DFT results

compound & symmetry & system & functional & remark & result \\
\hline
amorphous In-Ga-O with In:Ga = 3:1 & - & O atom (neighbours Ga at 1.86 Å (which has 4 O), Ga at 1.88 Å (4 O), In at 2.43 Å (6 O)), defect-free, quenched sample 2 & r2SCAN ΔSCF & not checked against measurements; a learned potential made the glass & core-level O 1s binding-energy shift (relative to its element's mean in the defect-free film) 0.27 eV \\
α-quartz SiO$_{2}$ & P3$_{2}$21, No. 154 & $\mathrm{Sn_{Si}}$-$\mathrm{Vac_{Si}}$ associate, charge 0, atom: O with 1 Si at 1.58 Å and 1 Sn at 1.91 Å, 1.9 Å from the defect & HSE06 ΔSCF on r2SCAN geometries & such values missed their lab check & core-level O 1s binding-energy shift (relative to the perfect crystal) -1.09 eV \\
(2×2)-O/Ru(0001) (0.25 ML, hcp hollow) & - & O atom (bonded to C, and to 2 Ru of the surface) of intact adsorbed butanal, coverage 0.99 per nm² & PBEsol ΔSCF on r2SCAN+rVV10 geometries & not checked against measurements & core-level O 1s binding-energy shift (relative to O bonded to C in gaseous butanal, after adding the adsorbate-free surface's work function) -2.16 eV \\
SiO$_{2}$/Si$_{3}$N$_{4}$ & - & O atom (bonded to 3 Si at 1.69 to 1.75 Å; 4.0 Å from the defect's centre; 0.4 Å into the amorphous SiO2 from the interface) at an O vacancy (charge +2; 2.7 Å into the amorphous SiO2 from the interface) in a stack & r2SCAN ΔSCF on HSE06 geometries & atoms' shifts narrowly missed their lab check; one small model of the interface & core-level O 1s binding-energy shift (relative to the same atom without the defect) 3.27 eV \\
(0001) face of beta-Si$_{3}$N$_{4}$ bearing 6.0 NH$_{2}$ and 6.0 NH species per square nanometre & - & O atom (in C8H11O2Si; bonded to C and Si; one of 2 alike) of the adsorbed product of the step N-H* + SiPh(OMe)3 → N-SiPh(OMe)2* + MeOH, coverage 0.67 per nm² & PBEsol ΔSCF on r2SCAN+rVV10 geometries & not checked against measurements; the product may have lower forms & core-level O 1s binding-energy shift (relative to O bonded to C and Si in gaseous SiPh(OMe)3) -1.41 eV \\
InGaZnO$_{4}$ & P2/m, No. 10 & point defect $\mathrm{Ag_{Ga}}$, Ga and Zn ordered in rows, charge -2, atom: O with 1 Ga at 1.81 Å, 2 Zn at 1.90 to 2.05 Å and 1 Ag at 2.29 Å, 2.3 Å from the defect & PBEsol ΔSCF on r2SCAN geometries & such values missed their lab check & core-level O 1s binding-energy shift (relative to the same site in the perfect crystal) -1.40 eV; core-level O 1s binding-energy shift (relative to the mean over O's sites in the perfect crystal) -1.13 eV \\
pristine tungsten (110) substrate & - & O atom (in CO; bonded to C) of reacted tricarbonyl(2,3-dimethylbutadiene)ruthenium (split into C8H10O2Ru (on W) and CO (on W)), coverage 0.88 per nm² & RPBE ΔSCF on r2SCAN+rVV10 geometries & not checked against measurements; other products may be lower & core-level O 1s binding-energy shift (relative to O bonded to C in gaseous Ru(dmbd)(CO)3, after adding the adsorbate-free surface's work function) -3.28 eV \\
bare, unpassivated (001) surface of the C54 polymorph of TiSi$_{2}$ & - & O atom (bonded to C, and to Si and Ti of the surface) of intact adsorbed EtCOOH, coverage 0.64 per nm² & r2SCAN ΔSCF on r2SCAN+rVV10 geometries & not checked against measurements; the thin slab distorts; the surface is metastable, as it has a lower form; a bond of the surface opens & core-level O 1s binding-energy shift (relative to O bonded to C in gaseous EtCOOH, after adding the adsorbate-free surface's work function) -2.21 eV; initial-state part of the O 1s shift (relative to O bonded to C in gaseous EtCOOH, after adding the adsorbate-free surface's work function) 1.25 eV; final-state (screening) part of the O 1s shift (relative to O bonded to C in gaseous EtCOOH, after adding the adsorbate-free surface's work function) -3.46 eV \\
pristine copper (111) substrate & - & O atom (bonded to H and C, and to Cu of the surface) of intact adsorbed ethylene glycol, coverage 1.14 per nm² & PBEsol ΔSCF on r2SCAN+rVV10 geometries & not checked against measurements & core-level O 1s binding-energy shift (relative to O bonded to H and C in gaseous glycol, 1.42 Å from its heavy neighbour, after adding the adsorbate-free surface's work function) -0.95 eV \\
amorphous HfO$_{2}$ film on amorphous InGaZnO$_{4}$ & - & mean line of the regular O atoms inside the amorphous HfO2 in a stack & HSE06 ΔSCF & one small model of the interface; the band offset between the layers probably has the wrong sign & core-level O 1s binding-energy shift (relative to the mean line inside the amorphous InGaZnO4) -0.75 eV \\
bare Pt(111) & - & O atom (in C9H9O3Ru; bonded to C; O-C 1.15 Å) of the adsorbed product of the step Ru(dmbd)(CO)3 → C9H9O3Ru* + H* (Ru(dmbd)(CO)3 dissociates at a C-H bond of one of the diene's methyls; dmbd = 2,3-dimethylbutadiene), coverage 0.94 per nm² & PBEsol ΔSCF on r2SCAN+rVV10 geometries & not checked against measurements; the program warned about the relaxation's electronic state; the product may have lower forms; a charge-transfer final state, so the main line may lie higher & core-level O 1s binding-energy shift (relative to O bonded to C in gaseous Ru(dmbd)(CO)3, after adding the adsorbate-free surface's work function) -0.60 eV \\
In-Ga-Zn oxide (amorphous, 4:1:1 metal atomic ratio) & - & O atom (neighbours In at 2.17 Å (which has 6 O), In at 2.20 Å (6 O), In at 2.35 Å (6 O), In at 2.36 Å (5 O); 3.47 Å from the defect) at an O vacancy holding one H (charge -1; as H on metal; the missing O was bonded to 4 In; nearest metals In at 1.8 Å, In at 2.0 Å, In at 2.6 Å, In at 2.8 Å and In at 3.4 Å) & LAK ΔSCF on r2SCAN geometries & not checked against measurements; a learned potential made the glass; it may ionize in a larger cell; metals trap two of the electrons, and in HSE06 such forms are almost never as stable as charge +1; without the cell's charged background, about 0.2 eV higher per unit of positive charge & core-level O 1s binding-energy shift (relative to its element's mean in the defect-free film) -0.36 eV \\